Within hybrid DFT (HSE06), a trigonal potassium lithium lutetium antimonide KLi2LuSb2(11-20) slab (P-3m1) (d_slab = 9.2 Å) is found to have a calculated min. direct gap of 1.616 eV.
Within DFT-PBEsol, a neutral hafnium monovacancy (VHf) in monoclinic calcium hafnium tantalum nitride Ca2HfTaN4 (P2/m) (32-atom host supercell) is found to have a density of states N(E) averaged over approximately E_F ± 0.4 eV of 0.038 states/eV per atom.
An indium-for-magnesium substitution (InMg) in rhombohedral magnesium iron phosphide Mg2Fe3P (R-3m) (12.5% In-doped) was studied in DFT-PBEsol (remark: not the ground state), where its lattice parameter along the a axis equals 4.913 Å, its c-axis length equals 11.05 Å, its average nearest-neighbor distance at the 16-coordinate dopant site equals 2.858 Å and its atomic volume change ΔΩ/Ω_0 equals 0.741 %.
Within DFT-PBEsol, a tetragonal titanium ruthenium germanide TiRu4Ge3(100) slab (I4/mmm) (d_slab = 10.6 Å) is found to have a WF of 4.8 eV.
Within DFT (r2SCAN), tetragonal intermetallic IrGa4Al (I4/mcm) is found to have a lattice parameter along the a axis of 6.443 Å and a c-axis length of 9.595 Å.
Within rev-vdW-DF2, a (110) film of HfAl (about 12 Å thick, with Ti for the outermost Hf) is found to have a density of states N(E) averaged over approximately E_F ± 0.2 eV of 1.029 states/eV per atom.
A tantalum-for-yttrium substitution (TaY) (next to 4 P) in monoclinic Y4AsP2 (P21/m) (substitution level 1/16) was studied in DFT (r2SCAN), where its density of states N(E) averaged over approximately E_F ± 0.4 eV equals 0.578 states/eV per atom.
A calcium-for-indium substitution (CaIn) in hexagonal intermetallic Ni3In (P63/mmc) (substitution level 1/6) was studied in hybrid DFT (HSE06) (remark: doubtful: it includes the strain energy of another functional's geometry), where its substitution energy equals 0.9 eV.
Within DFT (r2SCAN), a nitrogen-for-carbon substitution (NC) in monoclinic titanium tantalum carbide Ti3TaC (C2/m) (substitution level 1/6) is found to have a lattice parameter along the a axis of 9.680 Å, a lattice constant b of 4.228 Å, a c-axis length of 8.163 Å, an average nearest-neighbor distance at the 6-coordinate dopant site of 2.079 Å and an atomic volume change ΔΩ/Ω_0 of -0.486 %.
A phosphorus-for-selenium substitution (PSe) in cubic magnesium cadmium selenide Mg3CdSe4 (P-43m) (substitution level 1/16) was studied in hybrid DFT (HSE06) (remark: doubtful: a missing or small moment may come from starting with too little spin, or none), where its substitution energy equals 3.4 eV.
Within r2SCAN+D3(BJ), a neutral P-on-Al antisite (site 2 of 3) in In3Al3PAs5 (R3) (24-atom cell) is found to have a calculated widest band gap in the vicinity of the Fermi level of 0.351 eV and a calculated energy of the lowest unoccupied state relative to the highest occupied state of 0.351 eV.
Within PET-OMAD-S+D3(BJ) (machine-learned potential), tetragonal Cs2NbSeCl5 (I4mm) is found to have a Voigt–Reuss–Hill shear modulus of 9.29 GPa, a Young's modulus (Voigt–Reuss–Hill average) of 23.81 GPa, an elastic stiffness coefficient c11 of 32.75 GPa, an elastic stiffness coefficient c12 of 8.39 GPa, an elastic stiffness coefficient c13 of 14.36 GPa and an elastic stiffness coefficient c33 of 24.37 GPa.
Within HISS, an orthorhombic NiTeO4(110) slab (Imma) (d_slab = 4.3 Å) (remark: not the ground state) is found to have an ionization potential (IP) of 8.2 eV.
A neutral Re vacancy in PuReB2 (Pnma) (32-atom cell) was studied in BEEF-vdW, where its density of states N(E) averaged over approximately E_F ± 0.4 eV equals 1.258 states/eV per atom, its spin polarization ratio near the Fermi energy equals 1.05 %, its net spin magnetization integrated over the cell equals 0.217 μB and its largest single-site spin moment (m_max) equals 4.753 μB.
A neutral germanium-on-hafnium antisite (GeHf) in monoclinic Hf2SnGeO8 (P2/m) (24-atom host supercell) was studied in rev-vdW-DF2, where its calculated widest band gap in the vicinity of the Fermi level equals 1.643 eV and its calculated energy of the lowest unoccupied state relative to the highest occupied state equals 1.643 eV.
A neutral germanium monovacancy (VGe) (site 3 of 4) in monoclinic Ge4Bi3InTe10 (Pm) (relative to the pure elements, supercell of 36 atoms) was studied in PET-OMAD-S (machine-learned potential) (remark: doubtful: it includes the strain energy of another functional's geometry), where its energy of formation equals 1.4 eV.
A neutral oxygen monovacancy (VO) in trigonal CaPdSeO6 (P312) (relative to the pure elements, supercell of 27 atoms) was studied in DFT-PBEsol, where its energy of formation equals 2.4 eV.
NaTeAsO5 (P-1) was studied in PBEsol+D3(BJ) (remark: doubtful: it includes the strain energy of another functional's geometry), where its formation energy equals -1.4 eV/atom.
Within MACE-MPA-0 (machine-learned potential), Rb4NiO4 (C2/m) is found to have a Voigt–Reuss–Hill shear modulus of 14.24 GPa, a Young's modulus (Voigt–Reuss–Hill average) of 35.71 GPa, a Hill-averaged Poisson ratio of 0.254, a v_L (polycrystal) of 3.361 km s⁻¹, an isotropic aggregate V_S of 1.930 km s⁻¹ and a Debye temperature from elastic constants of 226.3 K.
orthorhombic manganese chromium boride MnCr2B4 (Immm) was studied in PET-OMat-S (machine-learned potential), where its atomic volume equals 8 A^3/atom.
Within HISS, an orthorhombic hafnium tungsten iridium oxide Hf2WIrO8(010) slab (Cmm2) (d_slab = 10.2 Å) is found to have a calculated VBM–CBM gap of 0.0 eV.
an orthorhombic intermetallic BaIrIn2(001) slab (Cmcm) (d_slab = 16.1 Å) was studied in DFT-PBEsol, where its WF equals 3.6 eV.
A neutral antimony-on-bismuth antisite (SbBi) in tetragonal K2Ca2SbBi (P4mm) (24-atom host supercell) was studied in DFT (r2SCAN), where its mean outward NN displacement Δr around the defect equals -0.015 Å and its maximum displacement of a host atom from its unrelaxed position equals 0.055 Å.
a tetragonal intermetallic Zr2Rh2In(100) slab (P4/mbm) (d_slab = 11.2 Å) was studied in hybrid DFT (HSE06) (remark: doubtful: it includes the strain energy of another functional's geometry), where its surface formation energy equals 1.7 J/m2.
an orthorhombic hafnium titanium nitride HfTi2N2(100) slab (Immm) (d_slab = 9.3 Å) was studied in DFT (r2SCAN), where its surface formation energy equals 3.0 J/m2.
monoclinic intermetallic NbW4 (C2/m) was studied in DFT-PBEsol, where its incompressibility equals 294 GPa.
An aluminum-for-gallium substitution (AlGa) in tetragonal intermetallic WNi6Ga (P4/mmm) (substitution level 1/4) was studied in DFT-PBEsol, where its density of states N(E) averaged over approximately E_F ± 0.4 eV equals 0.728 states/eV per atom.
a monoclinic Cd2Zn3Se2Te3(010) slab (Cm) (d_slab = 6.4 Å) was studied in DFT (r2SCAN), where its surface formation energy equals 0.3 J/m2.
Lu substituting for Ca in CaCdC2O6 (R-3) (1 in 4) was studied in r2SCAN+rVV10, where its substitution energy equals 1.2 eV.
Pb2FeTaO6 (I4/m) was studied in DFT (r2SCAN) (remark: not the ground state; doubtful), where its harmonic mean of the directional hole effective masses equals 0.748 mₑ.
monoclinic Cs2PbSbH (P21/m) was studied in r2SCAN+rVV10, where its harmonic mean of the directional hole effective masses equals 0.632 mₑ.
Within SCAN+rVV10, the (010) surface of LaNbO4 (Cmc21) (14.6 Å film) is found to have a CBM depth below vacuum of 3.0 eV.